Calculated properties

BeZn2S2Te (#44), (010) surface plane, 5.9 Å film | HSE06@PBE | ionization potential (IP) 5.39 eV
RbAu4In6 (#187), copper replacing gold (9-fold site), 25% Cu | DFT (LDA) | electronic density of states near the Fermi level (within about 0.4 eV) 0.344 states/eV per atom
Ni2GeSi (P21) | r²SCAN+rVV10 (remark: doubtful: it includes the strain energy of another functional's geometry) | E_f -0.22 eV per atom
Hf3Ti2MoN6 (#6) | AM05 | electronic density of states near the Fermi level (within about 0.4 eV) 0.370 states/eV per atom
TiPdSi2 (Pmc21) | PET-OMAD-S (machine-learned potential) | K_0 146 GPa
CuS2 (Pa-3), neutral Cu vacancy, 24-atom cell | DFT-PBE | electronic density of states near the Fermi level (within about 0.4 eV) 0.502 states/eV per atom
Co3Ni2Si10 (#12) | DFT-r2SCAN | E_f -0.43 eV per atom
PdNiGe2 (#11) | PET-OMat-S (machine-learned potential) | volume 15.2 Å³/atom
ordered Sb2Te2.5Se0.5 (#1), neutral tellurium vacancy (site 1 of 5), 30-atom cell | DFT-PBEsol | average outward displacement of the defect's nearest neighbors -0.142 Å | largest displacement magnitude among host-lattice atoms 0.404 Å
PtRu2GaAl2 (#65), (100) surface plane, 4.2 Å film | DFT (LDA) (remark: doubtful: it includes the strain energy of another functional's geometry) | surface energy γ 2.57 J/m2
Zn3S2Se (#44), (010) surface plane, 5.8 Å film | GLLB-SC | calculated E_g (direct) 3.650 eV
Zr2PdZn (#123), (110) surface plane, 7.1 Å film | DFT-PBEsol | surface energy γ 1.80 J/m2
PdNiSi2 (#31), (010) surface plane, 10.7 Å film | DFT-PBE | surface energy γ 1.71 J/m2
RuAg2 (Fm-3m), (111) surface, 3.6 Å film | DFT (LDA) (remark: doubtful: it includes the strain energy of another functional's geometry) | surface energy γ 1.06 J/m2
ordered Al0.25In0.75P (#215), neutral lithium interstitial, 32-atom cell, from the pure elements | PBEsol+D3 (remark: doubtful: it includes the strain energy of another functional's geometry) | formation enthalpy 0.28 eV
FeRu3Zn2Ge2 (#107) | DFT-PBEsol | electronic density of states near the Fermi level (within about 0.4 eV) 0.807 states/eV per atom | spin polarization around the Fermi energy -47.16 % | largest single-site spin moment (m_max) 2.058 Bohr magnetons
ordered AlP0.5As0.5 (#160) | HSE06+D4 | calculated widest DOS gap near the Fermi level E_F 2.070 eV | calculated occupied-unoccupied gap 2.070 eV
As2Te3, S substituting for As (6-fold site) in a sheet, 1 in 12 | DFT-PBEsol | work function Φ 4.17 eV
ordered Ga0.5Al0.5As0.5Sb0.5 (#25), neutral arsenic-on-gallium antisite, 32-atom cell, from the pure elements | PBE+D3(BJ) (remark: doubtful: it includes the strain energy of another functional's geometry) | formation enthalpy 1.36 eV
NbSiC2 (P63mc), As substituting for C (next to 3 Nb and 1 Si), 1 in 16 | DFT (LDA) | a 3.165 Å | c-axis lattice parameter 11.30 Å | doped-site bond distance d_avg, averaged over the 4 nearest neighbours 2.420 Å | relative change in volume per atom 2.809 %
ordered InTe0.5Se0.5 (#186), lead replacing indium (next to 1 In and 3 Te), 1 in 16 | rev-vdW-DF2 | substitution energy 0.86 eV
BN (F-43m), (110) surface, 5.1 Å film | non-SCC DFTB+LJ (tight binding) | surface energy γ 1.71 J/m2
CoNiSi4 (#12), (100) surface plane, 18.7 Å film | DFT-PBE | work function Φ 4.90 eV
ordered In0.3Ga0.3Al0.4Sb (#6) | r²SCAN+D3(BJ) (remark: doubtful: it includes the strain energy of another functional's geometry) | E_mix (ref. Ga3Al2Sb5 and In3Al2Sb5, both Cm) 4.281 meV/atom